CaCo4As2 (P42/mnm) was studied in DFT (PBEsol), where its lowest optical phonon frequency at Γ (imaginary shown as negative) equals 137.5 cm^-1.